First-principles data

crystal & space group & case & functional & remark & result \\
\hline
Al$_{10}$InZn & C2/m & - & r2SCAN+D3(BJ)-ATM & - & density of states within about 0.4 eV of the Fermi level 0.319 states/eV per atom; energy of mixing from ZnAl5 and InAl5 in the Cmmm structure 11.42 meV/atom \\
Ru$_{5}$Sc$_{6}$ & Immm & - & MACE-MPA-0 (machine-learned potential) & - & elastic Debye temperature 324.2 K \\
Ag5In & R32 & - & r2SCAN & - & density of states within about 0.4 eV of the Fermi level 0.271 states/eV per atom \\
AgAlSe2 & R-3m & (11-20) surface, 3.7 Å film & PBEsol & - & surface energy 0.17 J/m² \\
MnIn2S2Se2 & Cm & Cu substituting for Mn, 1 in 4 & LDA & - & density of states within about 0.4 eV of the Fermi level 0.234 states/eV per atom; spin polarisation near the Fermi level 36.76 %; net spin moment of the cell 4.152 μB; largest spin moment on one atom 4.217 μB \\
Fe6AlSi5 & Immm & - & LDA & - & calculated band gap 0.00 eV \\
Ga$_{2}$In$_{5}$AsSb$_{6}$ & Cm & neutral vacancy on the Ga sublattice (VGa) (next to 4 Sb), 42-atom supercell, referenced to the pure elements & GAM & doubtful: it includes the strain energy of another functional's geometry & defect formation energy 1.93 eV \\
ordered Sn$_{0.4}$Ge$_{0.6}$Te & R3m & Ge-site Ga (GaGe) (site 1 of 3), 16.7% Ga doping & HSE06 & - & calculated gap between filled and empty levels 0.000 eV \\
InZr$_{3}$B & Pm$\bar{3}$m & - & HSE06 & - & Poisson's ratio (Hill average) 0.203 \\
CuCsC$_{2}$ & P4$_{2}$/mmc & neutral vacancy on the Cu sublattice (VCu), cell size N$_{atoms}$ = 32 & r2SCAN & - & mean outward shift of the defect site's first shell of neighbours -0.012 Å; largest shift of a host atom 0.116 Å \\
TaNb2Ge2 & P4/mbm & (100) surface, 6.8 Å film & WC & - & work function 4.10 eV \\
Cd5Zn2Se3Te4 & R3m & neutral Cd vacancy (site 1 of 5), 42-atom cell & r2SCAN & - & mean outward shift of the defect site's first shell of neighbours -0.124 Å; largest shift of a host atom 0.186 Å \\
SnGe$_{4}$Si & P1 & Sn-site In (InSn) (next to 2 Ge and 2 Si), 1 out of 4 & PET-OMat-S (machine-learned potential) & - & substitution energy 0.41 eV \\
MgNbPd6 & P4/mmm & - & HISS & - & density of states within about 0.4 eV of the Fermi level 0.203 states/eV per atom \\
NiPdSr$_{6}$ & P$\bar{3}$1c & neutral vacancy on the Sr sublattice (VSr), 32-atom supercell, referenced to the pure elements & MACE-MPA-0 (machine-learned potential) & - & defect formation energy 1.65 eV \\
(100)-oriented Mo$_{4}$W$_{2}$Ta$_{2}$Ti surface & C2/m & slab thickness = 19.2 Å & PET-OMAD-S (machine-learned potential) & - & surface energy 3.26 J/m² \\